Calculated properties

Task: estimate the DFT (PBE) result for SnReS$_{2}$Se$_{2}$ [P3m1, No. 156] (remark: doubtful: it includes the strain energy of another functional's geometry).
Answer: formation energy per atom 0.0 eV atom⁻¹